DFT results

| crystal | method | remark | result |
|---|---|---|---|
| CaSc2O4(100) [Pnma]/GaS(0001) [P63/mmc] heterojunction | r2SCAN+rVV10 with HSE06 band edges | - | barrier height for holes going from CaSc2O4 to GaS 0.619 eV; barrier height for electrons going from GaS to CaSc2O4 3.54 eV |
| BaZrO3(110) [Pm-3m] covered by PtCoO2(01-12) [R-3m] | r2SCAN+rVV10 with HSE06 band edges | this method failed a lab check: a barrier's change between two metals on one substrate | n-type Schottky barrier height 2.07 eV; p-type Schottky barrier height 2.61 eV |
| LaAlO3(01-12) [R-3c]/LiOH(001) [P4/nmm] stack | r2SCAN+rVV10 | - | shortest interatomic distance across the interface 0.995 Å |
| P63/mmc Ta4AlC3(0001) on Fm-3m CaSe(100) | r2SCAN+rVV10 with HSE06 band edges | this method failed a lab check: a barrier's change between two metals on one substrate | n-type Schottky barrier height 0.264 eV; p-type Schottky barrier height 2.58 eV |
| Cu(111) [Fm-3m]/AuI(001) [P42/ncm] stack | r2SCAN+rVV10 | this method failed a lab check: work of separation | work per unit area to separate the interface into two free surfaces 0.526 J/m² |
| Fm-3m Pd(111) on Pca21 ZrO2(110) | r2SCAN+rVV10 | this method failed a lab check: work of separation | work per unit area to separate the interface into two free surfaces 1.70 J/m² |
| R-3m CuCrO2(01-12) on I-42d CuGaSe2(101) | r2SCAN+rVV10 | - | work per unit area to separate the interface into two free surfaces 0.947 J/m²; shortest interatomic distance across the interface 1.97 Å; interface dipole Δ -0.813 eV |
| P63/mmc MoS2(0001) on Fm-3m CaS(100) | r2SCAN+rVV10 | - | work per unit area to separate the interface into two free surfaces 0.352 J/m²; shortest interatomic distance across the interface 3.45 Å; interface dipole Δ 0.194 eV |
| ZrSe2 on PtSeS | r2SCAN+rVV10 with HSE06 band edges | - | barrier height for electrons going from PtSeS to ZrSe2 -0.324 eV |
| Ccce AuSn4(010) on I-42d AgInTe2(001) | r2SCAN+rVV10 with HSE06 band edges | this method failed a lab check: a barrier's change between two metals on one substrate | n-type Schottky barrier height 0.510 eV; p-type Schottky barrier height 0.287 eV |
| Al3Sc(111) on top of CaF2(111) | r2SCAN+rVV10 | this method failed a lab check: a work of adhesion's change between two substrates | reversible work per unit area to separate the interface into two free surfaces 0.450 J/m²; work of adhesion (capped at twice the metal surface energy) 0.449 J/m²; contact angle (CA) 135 deg |
| Au(111) [Fm-3m]/GdTaO4(010) [P2/c] stack | r2SCAN+rVV10 | - | shortest interatomic distance across the interface 2.50 Å; interface dipole Δ 0.523 eV |